Computed values

1. oxygen-vacancy–hydrogen complex near the interface of o-Hf0.5Zr0.5O2(100) grown on a-SiO2, 1.9 Å from interface 1 on the amorphous SiO2 side: TASK (remark: one site in one model; the passivant doesn't stay bonded at the defect; a nearby site is lower; a lower state of another sort isn't counted; the same calculation in HSE06 missed its lab check) transition level above valence band of orthorhombic Hf0.5Zr0.5O2 (+3/+1) 1.23 eV
2. amorphous 2:1:1 indium-gallium-zinc oxide, Ga atom (bonded to 4 O; 2.68 Å from the defect) at interstitial H (charge +1; as a hydroxyl; nearest metals Zn at 2.5 Å, In at 2.5 Å, Ga at 2.7 Å, In at 2.7 Å and In at 2.9 Å): LAK on r²SCAN geometries (remark: such values missed their lab check; a learned potential made the glass; includes a lasting rearrangement of the glass) quadrupole coupling C_Q of ⁷¹Ga 16.7 MHz
3. amorphous gallium zinc oxide with an atomic Ga:Zn ratio of 2:1, Ga atom (bonded to 4 O; 3.30 Å from the defect) at an O vacancy holding one H (charge -1; as H on metal; the missing O was bonded to 2 Ga and 1 Zn; nearest metals Ga at 1.8 Å, Ga at 1.9 Å, Ga at 3.1 Å, Ga at 3.1 Å and Zn at 3.3 Å): r2SCAN meta-GGA (remark: such values missed their lab check; a learned potential made the glass; metals trap two of the electrons) quadrupole coupling C_Q of ⁷¹Ga 29.2 MHz, field-gradient asymmetry η 0.74
4. otherwise H-covered Si(110), band of the rock of GeH3 bonded to Ge (4 modes per cell) at the reacting site after the step Ge2H6(g) → GeH3* + GeH3* (at two bonded surface atoms (bare Ge and bare Ge)), 1.3 nm² cell: rev-vdW-DF2 (remark: the product may have lower forms) harmonic wavenumber (intensity-weighted mean) 451 cm-1
5. copper dialuminide (CuAl2) (space group I4/mcm), interstitial N paired with Ti substituting for Al, θ structure, 96-site cell, d = 3.99 Å, no host atom neighbouring both, N with 4 Al neighbours: r2SCAN meta-GGA shortest N-Al distance 1.87 Å
6. bare (010) surface of NiSi (space group Pnma, b < a and b < c), surface Ni atom (bonded to 6 Si, and to Ti of the adsorbate; 1.5 Å below the adsorbate-free surface's top heavy atom; one of 2 alike) beside intact adsorbed TiI4, 0.89 nm⁻² coverage: PBEsol ΔSCF on r²SCAN+rVV10 geometries (remark: its lab check passed, but had no case like this; the thin slab distorts; the surface is metastable, as it has a lower form; partly dissociated, with a bond stretched by over 18%; its calibration, in a metal, may not carry over; at best metastable, as a reacted form is lower) core-level Ni 2p3/2 binding energy (from the Fermi level, calibrated to one measured line) 853.26 eV
7. unsupported (001) nanosheet comprising 6 cationic layers of m-HfO2 (P21/c), bare 2×1 supercell of 53 Å² with 2 Sm substituting for Hf and 1 O vacancy, dopants in cation layer 2 from the surface: PBEsol on r²SCAN+rVV10 geometries (remark: not checked against measurements; includes a move of the O vacancy to the surface) solution energy (taking up bixbyite Sm2O3 and giving off monoclinic HfO2) 0.409 eV per Sm, change on doping in the vacuum-level step (face near the dopants minus far face) -1.06 eV
8. solute Ta at the coherent Rh(111)/Ru(0001) heterointerface, Γ = 1/0.75 atoms/nm², 1:1 interface supercell, twisted by 0°, Ru lattice strained -0.6% and -0.6%: GGA-PBEsol (remark: the same calculation in r2SCAN missed its lab check; an idealized interface, with no sites tried inside the Ru; the conductor would break within itself first) Rice-Wang change in the work of separation per solute atom (negative if embrittling) (solute on the Rh fracture surface) -0.53 eV
9. copper (Cu) (space group Fm-3m), decohesion at a (111) layer of sulfur atoms substituting for copper, 18.09 S atoms/nm² (1 per primitive in-plane cell), charge-neutral supercell, cleaved between atomic layers 2.06 Å apart: r2SCAN meta-GGA rigid separation energy (at a rigid opening of 0.25 Å) 0.158 J/m², rigid separation energy (at a rigid opening of 0.35 Å) 0.252 J/m², rigid separation energy (at a rigid opening of 0.45 Å) 0.348 J/m², rigid separation energy (at a rigid opening of 0.65 Å) 0.524 J/m², rigid separation energy (at a rigid opening of 0.9 Å) 0.702 J/m², rigid separation energy (at a rigid opening of 1.4 Å) 0.935 J/m²
10. grain boundary diffusion of Mg along the Σ3(111)[1-10] symmetric tilt boundary of fcc Al: r2SCAN meta-GGA (remark: this method missed its lab check) energy of the substitutional Mg above the most stable state of Mg there 0.00 eV, energy of the pair of substitutional Mg and a vacancy on Al sites above the most stable state of Mg there 0.66 eV
11. HCOO adsorbed on the MeCp-precovered Ru(0001) surface (1.9 MeCp/nm²), 1.59 nm² surface supercell: optB88-vdW//rev-vdW-DF2 (remark: the same calculation in rev-vdW-DF2 missed its lab check on clean surfaces) formation energy (against H2O(g), CH4(g) and H2(g)) 0.27 eV
12. ScAl (space group Pm-3m), isolated [100] nanowire with a diameter of 1.52 nm, made, 32-atom Al16Sc16 repeat unit: RPBE on rescaled r²SCAN geometries (remark: this method missed its lab check on elements' work functions) work function 3.45 eV
13. the reaction TiF4* → TiF3* + F* on Al-terminated γ-TiAl(110) precovered with 3.7 CH3CH(CH2)CH3 per nm², 1.37 nm² cell: harmonic transition-state theory on RPBE//rev-vdW-DF2 (remark: the surface itself rearranges; may include a further rebuilding of the surface; may be too fast, as any rise to the separated fragments isn't counted) log10 of the forward rate constant in s⁻¹ (200 °C) 2.1, log10 of the forward rate constant in s⁻¹ (300 °C) 4.1, log10 of the forward rate constant in s⁻¹ (400 °C) 5.4
14. amorphous In-Zn oxide (In:Zn = 2:1), In atom (neighbours O at 2.07, 2.08, 2.09 and 2.13 Å; nearest metal Zn at 3.22 Å; 2.43 Å from the defect) at an O vacancy (charge +2; the missing O was bonded to 3 In; nearest metals In at 2.4 Å, In at 2.5 Å, Zn at 2.8 Å, In at 3.2 Å and In at 3.4 Å): HSE06 on r²SCAN geometries (remark: such values missed their lab check, which had only other elements; a learned potential made the glass; the sign means little, as η is near 1) quadrupole coupling C_Q of ¹¹⁵In 145 MHz, field-gradient asymmetry η 0.87
15. β-gallia, H-Ti pair (H_i–Ti_Ga), charge +1, at a 6-fold site of Ga, C1 symmetry, local vibrational mode: the 2nd highest of 2, a bend or wag of H across its bond to O: RPBE at r²SCAN's lattice harmonic wavenumber 1167 cm-1
16. clean AlAs(110), band of the skeletal bend at C bonded to As and three C (mixed with the C-As stretch of AsH bonded to Al and C; bend of AsH bonded to Al and C; the higher in wavenumber of 2 such; one mode per cell) at the reacting site after the step AsH2C(CH3)3(g) → AsHC(CH3)3* + H* (at two bonded surface atoms (bare Al and bare As)), 1.4 nm² cell: GGA-PBEsol (remark: not checked against measurements; the product may have lower forms; rough, from few k-points) infrared intensity (per cell, summed over both in-plane directions) 2.2 km/mol
17. cleavage of the Si–O bond by aqueous OH⁻ in the Si(OSiH3)(OH)2-OSiH3 cluster model of SiO2, 2 additional explicit H₂O, etchant at 1 mol L⁻¹, associative reaction path: B3LYP-D4/C-PCM (remark: this method missed its lab check) Gibbs energy rise at 25 °C (between the two points that set ωB97M-V's barrier) 70.3 kJ/mol
18. monoclinic HfO2 (space group P21/c), F on O's site next to In on Hf's site, charge +1, spin 1/2, on the O site with 3 Hf at a mean 2.08 Å, about C1 symmetry, nucleus: In with 6 O at 2.09 to 2.31 Å and 1 F at 2.38 Å, part of the defect, 2.2 Å from the atom with the most spin: HSE06 hybrid DFT (remark: the isotropic part lacks core polarization) isotropic ¹¹⁵In hyperfine coupling a -82.3 MHz, axial ¹¹⁵In hyperfine coupling b (A∥ = a + 2b) -1.58 MHz
19. amorphous Ga-Zn oxide (Ga:Zn = 5:1), Ga atom (neighbours O at 1.85, 1.88 and 1.90 Å; nearest metal Ga at 3.07 Å; 5.88 Å from the defect) with the most spin in its sphere at an O vacancy (charge +1; the missing O was bonded to 4 Ga; nearest metals Ga at 1.8 Å, Ga at 2.0 Å, Ga at 2.2 Å, Ga at 2.4 Å and Ga at 3.0 Å): LAK on r²SCAN geometries (remark: not checked against measurements; a learned potential made the glass; the isotropic part lacks core polarization; this form is never the stable one in HSE06) isotropic ⁶⁹Ga hyperfine coupling 3339 MHz, principal ⁶⁹Ga hyperfine value (smallest in size) 3261 MHz, principal ⁶⁹Ga hyperfine value (middle in size) 3263 MHz, principal ⁶⁹Ga hyperfine value (largest in size) 3493 MHz
20. hafnium zirconate (HfZrO4) (space group Pc), Ga-C pair (Ga_Hf–C_O), polar orthorhombic phase, Hf and Zr in alternate (001) planes, charge 0, spin 1/2, on the O site with 2 Hf and 1 Zr at a mean 2.11 Å, about C1 symmetry, nucleus: Zr with 7 O at 2.03 to 2.83 Å and 1 C at 2.31 Å, 2.31 Å from the atom with the most spin: r²SCAN on HSE06 geometries (remark: this charge is never the stable one) quadrupole coupling eQVzz/h of ⁹¹Zr 23.1 MHz, net spin on the atom (in its Voronoi cell) -0.004 electrons
21. the product complex of the gas-phase ligand exchange GaHF2 + SiH4 → GaH2F + SiH3F, singlet: PW6B95-D3(BJ)//ωB97X-D3(BJ) (remark: not checked against measurements) enthalpy at 298 K relative to the separated reactants -73.1 kJ/mol
22. α-cristobalite SiO2(101) surface with 4.9 single silanol groups/nm², reaction O-H* + SiF4 → O-SiF3* + HF (first ligand exchange), 1.63 nm² surface cell: RPBE//r²SCAN+rVV10 (remark: not checked against measurements) adsorption energy before reaction (negative if bound) 0.08 eV, reaction energy (from the separated reactants to the separated products) 0.28 eV, reaction energy (from the separated reactants to the separated products, at the best site found) 0.25 eV, reaction energy (from the separated reactants to the adsorbed products, before desorption) 0.24 eV, desorption energy of the gaseous product 0.04 eV
23. 3C-SiC (space group F-43m), B on C's site next to B on C's site, 3C polytype, charge +1, spin 1/2, about Cs symmetry, nucleus: Si with 3 C at 1.86 to 1.90 Å and 1 B at 2.14 Å, 2.14 Å from the atom with the most spin, mean of 2 alike: r²SCAN on HSE06 geometries (remark: probably depends on the cell's size) net spin on the atom (in its Voronoi cell) 0.021 electrons
24. monocation [V(H2PO4)(OH)(H2O)4]⁺ in water solution, octahedral, triplet, ligand bound by 1 phosphoryl O, protonated at phosphoryl O ×2; ligand, in any protonation state: phosphate: B3LYP-D4/C-PCM with no outer waters bond length from V to the ligand's phosphoryl O 1.972 Å, bond length from V to hydroxide 1.834 Å, shortest bond length from V to water 2.103 Å, longest bond length from V to water 2.139 Å